We ran r2SCAN-D4//ωB97X-D3(BJ) on gaseous Rh(OMe)2 (name: dimethoxorhodium) (remark: not checked against measurements) and found that its vertical ionization energy is 8.24 eV, its IE_ad (rearranged cation structure) is 7.11 eV, its vertical electron affinity EA_v is 0.71 eV, its adiabatic electron affinity (rearranged anion) is 1.53 eV and its VDE of the anion after isomerisation is 2.00 eV. We ran B2GP-PLYP-D3(BJ)//ωB97X-D3(BJ) on gaseous Mo(NH3) (name: amminemolybdenum) (remark: not checked against measurements; a ground state's spin is unsure) and found that its vertical ionization energy is 5.48 eV, its adiabatic ionization energy (AIE) is 5.28 eV and its vertical electron affinity EA_v is 0.26 eV. We ran ωB97M-V//ωB97X-D3(BJ) on gaseous GaMe2(NHtBu) (name: (tert-butylamido)dimethylgallium) and found that its vertical ionization energy is 8.26 eV. We ran r2SCAN-D4//ωB97X-D3(BJ) on gaseous NiF(OH) (name: fluoro(hydroxo)nickel) (remark: not checked against measurements) and found that its vertical ionization energy is 10.72 eV, its adiabatic ionization energy (AIE) is 10.56 eV, its vertical electron affinity EA_v is 1.61 eV, its EA (adiabatic) is 1.77 eV and its anion vertical electron detachment energy (VEDE) is 2.04 eV. When gaseous ZnMe(SMe) (name: (methanethiolato)(methyl)zinc) is calculated with ωB97M-V//ωB97X-D3(BJ) (remark: not checked against measurements), the vertical ionization energy is 8.70 eV and the adiabatic ionization energy (AIE) is 8.54 eV. When gaseous SiHI (name: iodosilylene) is calculated with CCSD(T)//ωB97X-D3(BJ), the vertical ionization energy is 8.99 eV and the adiabatic ionization energy (AIE) is 8.77 eV. When gaseous CF2ICF2I (name: tetrafluoro-1,2-diiodoethane) is calculated with B2GP-PLYP-D3(BJ)//ωB97X-D3(BJ), the vertical ionization energy is 10.04 eV. We ran PBE0-D3(BJ)//ωB97X-D3(BJ) on gaseous CuCl(C2H4) (name: chloro(ethylene)copper) (remark: not checked against measurements) and found that its vertical ionization energy is 9.40 eV, its vertical electron affinity EA_v is 0.18 eV, its EA (adiabatic) is 0.57 eV and its anion vertical electron detachment energy (VEDE) is 1.37 eV. We ran r2SCAN-D4//ωB97X-D3(BJ) on gaseous CoOI2 (name: diiodooxocobalt) (remark: not checked against measurements; the double hybrid and the other functionals disagree; a ground state's spin is unsure; an electronic state is unsure) and found that its vertical ionization energy is 8.79 eV. We ran r2SCAN-D4//ωB97X-D3(BJ) on gaseous RhCl3 (name: rhodium trichloride) (remark: not checked against measurements; a ground state's spin is unsure) and found that its vertical ionization energy is 9.66 eV, its adiabatic ionization energy (AIE) is 9.42 eV, its vertical electron affinity EA_v is 2.89 eV and its EA (adiabatic) is 3.94 eV. We ran CCSD(T)//ωB97X-D3(BJ) on gaseous GeCl3 (name: trichlorogermyl radical) (remark: not checked against measurements) and found that its vertical ionization energy is 9.60 eV, its adiabatic ionization energy (AIE) is 8.44 eV, its vertical electron affinity EA_v is 2.96 eV, its EA (adiabatic) is 3.85 eV and its anion vertical electron detachment energy (VEDE) is 4.56 eV. When gaseous MnH(CO)5 (name: pentacarbonylhydridomanganese) is calculated with PBE0-D3(BJ)//ωB97X-D3(BJ) (remark: not checked against measurements; the double hybrid and the other functionals disagree), the vertical ionization energy is 8.87 eV and the adiabatic ionization energy (AIE) is 8.52 eV. When gaseous MnBr(CO) (name: bromo(carbonyl)manganese) is calculated with CCSD(T)//ωB97X-D3(BJ) (remark: not checked against measurements; spin-contaminated), the vertical ionization energy is 7.39 eV, the adiabatic ionization energy (AIE) is 6.92 eV and the vertical electron affinity EA_v is 1.15 eV. When gaseous ScCl3(SMe2) (name: trichloro(dimethyl sulfide)scandium) is calculated with ωB97M-V//ωB97X-D3(BJ) (remark: not checked against measurements), the vertical ionization energy is 10.70 eV, the adiabatic ionization energy (AIE) is 9.55 eV, the vertical electron affinity EA_v is 0.26 eV, the EA (adiabatic) is 0.91 eV and the anion vertical electron detachment energy (VEDE) is 1.45 eV. When gaseous AlCl2(OCH2CF3) (name: dichloro(2,2,2-trifluoroethoxo)aluminium) is calculated with r2SCAN-D4//ωB97X-D3(BJ) (remark: not checked against measurements), the vertical ionization energy is 10.39 eV, the adiabatic ionization energy (AIE) is 10.12 eV, the EA (adiabatic) is 1.28 eV and the anion vertical electron detachment energy (VEDE) is 2.98 eV. When gaseous AlH(OSiMe3) (name: hydrido(trimethylsiloxo)aluminium) is calculated with ωB97M-V//ωB97X-D3(BJ) (remark: not checked against measurements), the vertical ionization energy is 7.49 eV, the IE_ad (rearranged cation structure) is 6.32 eV, the vertical electron affinity EA_v is 0.84 eV, the EA (adiabatic) is 1.30 eV and the anion vertical electron detachment energy (VEDE) is 1.71 eV.